Computed values

LAK on r2SCAN geometries predicts that an O atom (bonded to 1 In, 2 Ga and 1 Zn; 3.91 Å from the defect) at an O vacancy (charge 0; the missing O was bonded to 2 In and 2 Zn; nearest metals In at 2.1 Å, In at 2.1 Å, Zn at 2.5 Å, Zn at 2.6 Å and Ga at 3.7 Å) in amorphous InGaZnO4 with a low mass density of 5.24 g cm⁻³ (remark: such values missed their lab check; a learned potential made the glass; includes a lasting rearrangement of the glass) has an electric quadrupole coupling constant C_Q of the O-17 nucleus of -2.64 MHz.